Within PBEsol on r2SCAN geometries, an K atom occupying an Ta site in amorphous TaC (site average) (remark: not checked against measurements; a learned potential made the glass; some hops differ from the host atom's; only 1 site gave a value; sites were chosen for an easy hop of the host's atom) is found to have an activation energy of the vacancy hop relative to Ta's own (barrier difference less binding) of -2.88 eV.

an Si atom occupying an Ta site in amorphous TaB₂ (site average) was studied in RPBE on r2SCAN geometries (remark: not checked against measurements; a learned potential made the glass; only 2 sites gave a value; sites were chosen for an easy hop of the host's atom), where its activation energy of the vacancy hop relative to Ta's own (barrier difference less binding) equals -1.79 eV.

Within r²SCAN, an Pd atom occupying an Ta site in amorphous Ta₄N₅ (site average) (remark: not checked against measurements; a learned potential made the glass; some hops differ from the host atom's; only 1 site gave a value; sites were chosen for an easy hop of the host's atom) is found to have an activation energy of the vacancy hop relative to Ta's own (barrier difference less binding) of 0.23 eV.

an Re atom occupying an Ta site in amorphous Ni₅₀Ta₅₀ (site average) was studied in RPBE on r2SCAN geometries (remark: the same calculation in r2SCAN missed its lab check; a learned potential made the glass; only 2 sites gave a value; sites were chosen for an easy hop of the host's atom), where its activation energy of the vacancy hop relative to Ta's own (barrier difference less binding) equals 1.12 eV.